| Compound | Case | Functional | Remark | Mean energy of the minority-spin Ti d level in the conduction band relative to the VBM [eV] | Onset of the minority-spin Ti d-derived conduction-band states above the VBM [eV] | top of the minority-spin Ti d level in the conduction band above the valence band edge [eV] | Electron occupancy of the spin-down (minority) Ti d level in the conduction band [%] | Percentage of the minority-spin Ti d level in the conduction band residing on the Ti atom [%] |
|---|---|---|---|---|---|---|---|---|
| Zn2SnO4 (P4122):Ti_Zn 6.25%, 1.5×10²¹ cm⁻³ | periodically repeated neutral dopants, site with 6 O neighbors and point symmetry 2, r2SCAN lattice constants of the pristine host, no SOC | LAK on r2SCAN geometries | not checked against measurements | 5.04 | 4.49 | 5.84 | 0.0 | 65 |